First-principles data

- Pt5RhV2 in Pbam, no. 55, substitutional Ni on the Pt site (Ni_Pt) (site 1 of 3), substitution level 1/20: r²SCAN (remark: doubtful) density of states within about 0.4 eV of the Fermi level 0.904 states/eV per atom, spin polarisation near the Fermi level 59.61 %, net spin moment of the cell 7.062 μB, largest spin moment on one atom 1.664 μB
- vanadium ditelluride (VTe2) in P-3m1, no. 164, substitutional Ti on the vanadium site (Ti_V), substitution level 1/9: LDA density of states within about 0.4 eV of the Fermi level 0.776 states/eV per atom, spin polarisation near the Fermi level 11.34 %, net spin moment of the cell 4.967 μB, largest spin moment on one atom 0.721 μB
- SnGe11 in C222, no. 21, substitutional Pb on the Sn site (Pb_Sn), substitution level 1/4: HSE06 density of states within about 0.4 eV of the Fermi level 0.015 states/eV per atom
- B20 AlPt in P2_13, no. 198, substitutional Ta on the Pt site (Ta_Pt), substitution level 1/32: rev-vdW-DF2 density of states within about 0.4 eV of the Fermi level 0.235 states/eV per atom